Calculated properties

Formula	Symmetry	Functional	Result
Ta2NiRuSn2	I-42d	hybrid DFT (HSE06)	calculated Eg^dir 0.97 eV; bandgap calculated with spin–orbit coupling (SOC) 0.64 eV; calculated min. direct gap (incl. SOC) 0.93 eV
RbSnIO6	P6322	hybrid DFT (HSE06)	calculated Eg^dir 4.34 eV; bandgap calculated with spin–orbit coupling (SOC) 4.19 eV; calculated min. direct gap (incl. SOC) 4.34 eV
Gd2Ge2O7 (gadolinium pyrogermanate)	C2/m	hybrid DFT (HSE06)	calculated Eg^dir 5.75 eV
CaCr2O(PO4)2	Pnma	hybrid DFT (HSE06)	calculated Eg^dir 3.81 eV